DFT results

- CdCu2 [I4/mmm]: PBE density of states within about 0.2 eV of the Fermi level 0.293 states/eV per atom, mean Fermi velocity 11.20 10⁵ m/s
- Ag<sub>2</sub>NiSn [P4/nmm, tetragonal], v<sub>Ag</sub><sup>0</sup> (13-fold site), cell size N<sub>atoms</sub> = 32: PBEsol mean outward shift of the defect site's first shell of neighbours -0.048 Å, largest shift of a host atom 0.089 Å
- W<sub>2</sub>MoS<sub>4</sub>Se<sub>2</sub> [Cm, monoclinic], two-dimensional crystal, thickness 1 layer: LDA (remark: doubtful) electron affinity 4.34 eV
- gamma-brass Au<sub>5</sub>Cd<sub>8</sub>, Cd<sub>Au</sub><sup>0</sup> (13-fold site), cell size N<sub>atoms</sub> = 26: r2SCAN+D3(BJ) (remark: doubtful) density of states within about 0.4 eV of the Fermi level 0.169 states/eV per atom